DFT results

the first intermediate on the neutral-water route for aqueous cleavage of the Si–Ge bond of SiH2(GeH3)–GeH3 (cluster model of SiGe) (6 further explicit waters, in pure water, associative path; at this point: adduct) was studied in ωB97M-V/SMD//B3LYP-D4, where its Si–Ge(leaving group) Wiberg bond index equals 0.70, its intrinsic atomic orbital partial charge on the central silicon atom equals 0.59 e, its IAO-derived partial atomic charge on the Ge being displaced equals -0.02 e and its Si-O WBO (newly formed bond) equals 0.39.

Within ωB97M-V/SMD//B3LYP-D4, the intermediate in the aqueous oxidation of Si(GeH3)(SiH3)(OH)-GeH3 (a cluster model of SiGe) by H2O2 at the Si-Ge bond (3 further explicit waters, etchant at 1 mol/L, multistep oxidation; at this point: adduct) is found to have a Si–Ge(leaving group) Wiberg bond index of 0.74, an intrinsic atomic orbital partial charge on the central silicon atom of 0.77 e and an IAO-derived partial atomic charge on the Ge being displaced of 0.00 e.

the first intermediate in the aqueous cleavage of the Si-Ge bond of Si(OH)-Ge at a corner of a ten-atom cage cut from silicon and capped with H, as on a (111) face, with Si elsewhere (a cluster model of SiGe) by HF2⁻ (3 further explicit waters, etchant at 1 mol/L, associative path; at this point: adduct) was studied in ωB97M-V/SMD//B3LYP-D4, where its Si–Ge(leaving group) Wiberg bond index equals 0.66, its intrinsic atomic orbital partial charge on the central silicon atom equals 0.87 e, its IAO-derived partial atomic charge on the Ge being displaced equals -0.15 e and its Si-F WBO (newly formed bond) equals 0.38.

the third transition state in the aqueous oxidation of the Si-Ge bond of SiF3-Ge(SiH3)3 (a cluster model of SiGe) by peracetic acid (3 further explicit waters, etchant at 1 mol/L, multistep oxidation; at this point: Ge-O forms, Si-Ge breaks and O-O breaks) was studied in ωB97M-V/SMD//B3LYP-D4, where its Si–Ge(leaving group) Wiberg bond index equals 0.66, its intrinsic atomic orbital partial charge on the central silicon atom equals 1.72 e and its IAO-derived partial atomic charge on the Ge being displaced equals -0.36 e.

Within ωB97M-V/SMD//B3LYP-D4, the first transition state (TS1) in the aqueous reaction of H2O with Si(GeH3)(OH)2-GeH3 (SiGe model cluster, Si-Ge bond cleavage) (1 further explicit water, in pure water, direct path with no adduct; at this point: Si-O forms, Si-Ge breaks and H transfer) is found to have a Si–Ge(leaving group) Wiberg bond index of 0.18, an intrinsic atomic orbital partial charge on the central silicon atom of 1.50 e, an IAO-derived partial atomic charge on the Ge being displaced of -0.37 e and a Si-O WBO (bond being formed) of 0.56.

Within ωB97M-V/SMD//B3LYP-D4, the first intermediate in the aqueous cleavage of the Si-Ge bond of Si(GeH3)(OH)2-GeH3 (a cluster model of SiGe) by HF2⁻ (4 further explicit waters, etchant at 1 mol/L, associative path; at this point: adduct) is found to have a Si–Ge(leaving group) Wiberg bond index of 0.75, an intrinsic atomic orbital partial charge on the central silicon atom of 1.29 e, an IAO-derived partial atomic charge on the Ge being displaced of 0.01 e and a Si-F WBO (newly formed bond) of 0.41.

the intermediate in the aqueous oxidation of the Si-Ge bond of SiH(GeH3)(OH)-GeH3 (a cluster model of SiGe) by H2O2 with NH3 (3 further explicit waters, etchant at 1 mol/L, its parts already together, multistep oxidation; at this point: adduct) was studied in ωB97M-V/SMD//B3LYP-D4, where its Si–Ge(leaving group) Wiberg bond index equals 0.92, its intrinsic atomic orbital partial charge on the central silicon atom equals 0.84 e and its IAO-derived partial atomic charge on the Ge being displaced equals 0.14 e.

the first saddle point for oxidation of the Si-Ge bond of Si(GeH3)(OH)2-GeH3, a cluster model of SiGe, by H2SO5 in water (3 further explicit waters, etchant at 1 mol/L, its parts already together, multistep oxidation; at this point: Si-O forms and H transfer) was studied in ωB97M-V/SMD//B3LYP-D4, where its Si–Ge(leaving group) Wiberg bond index equals 0.92, its intrinsic atomic orbital partial charge on the central silicon atom equals 1.09 e, its IAO-derived partial atomic charge on the Ge being displaced equals 0.19 e and its Si-O WBO (bond being formed) equals 0.18.